DFT results

| Crystal | System | Method | Remark | Result |
|---|---|---|---|---|
| dried non-crystalline SiO2 with strained, surface-exposed Si and free OH at an areal density of 1.4 nm⁻² | F atom (bonded to Si of the surface; one of 2 alike) of reacted HfF4 (split into F2Hf (on O) and 2 × F (on Si)), at a coverage of 0.69/nm² | PBEsol ΔSCF on r2SCAN+rVV10 geometries | its lab check passed, but had no case like this; one small patch, and a learned potential made the glass; the surface is metastable, as it has a lower form; other products may be lower | core-level F 1s binding energy (from the vacuum level of the adsorbate-free surface, calibrated to one measured line) 692.33 eV |
| a-InGaZnO4 | O atom (neighbours Ga at 1.87 Å (which has 4 O), Zn at 2.09 Å (3 O), In at 2.09 Å (6 O); 3.26 Å from the defect) at an O vacancy (charge 0; the missing O was bonded to 2 Ga and 1 Zn; nearest metals Ga at 2.3 Å, Zn at 2.7 Å, Ga at 3.1 Å, Ga at 3.2 Å and Zn at 3.5 Å), 1 eV line broadening, absolute energy scale set by the measured peak of ZnO | r2SCAN with a full core hole | not checked against measurements; a learned potential made the glass; includes a lasting rearrangement of the glass | peak cross-section of the O K-edge absorption (1st of 2 peaks) 1.39 Mb; peak cross-section of the O K-edge absorption (2nd of 2 peaks) 0.80 Mb |